beta-gallium oxide (C2/m, No. 12), vacancy on the Ga sublattice (V_Ga), charge +1, spin 1, on the Ga site with 4 O at a mean 1.84 Å, about C1 symmetry, nucleus: Ga with 6 O at 1.90 to 2.12 Å, 1.97 Å from the atom with the most spin by PBEsol on HSE06 geometries (remark: a lower, rearranged state exists; the state is in doubt; the isotropic part lacks core polarization) => ⁶⁹Ga isotropic hyperfine coupling -45.1 MHz, dipolar hyperfine coupling T(⁶⁹Ga) (A∥ = A_iso + 2T) -0.35 MHz
gallium nitride, Fe-H pair (Fe_Ga–H_i), charge 0, spin 2, about Cs symmetry, nucleus: Ga with 4 N at 1.92 to 1.96 Å, 3.4 Å from the atom with the most spin by DD-PBE0 on HSE06 geometries (remark: the isotropic part lacks core polarization) => ⁶⁹Ga isotropic hyperfine coupling 12.5 MHz, dipolar hyperfine coupling T(⁶⁹Ga) (A∥ = A_iso + 2T) 1.20 MHz
InGaZnO4 (P2/m), Tc on Ga's site, Ga and Zn ordered in rows, charge +3, spin 1/2, about Cs symmetry, nucleus: Ga with 5 O at 1.84 to 2.09 Å, 3.44 Å from the atom with the most spin, mean of 2 alike by HSE (remark: the isotropic part lacks core polarization) => ⁶⁹Ga isotropic hyperfine coupling 6.02 MHz, dipolar hyperfine coupling T(⁶⁹Ga) (A∥ = A_iso + 2T) 0.57 MHz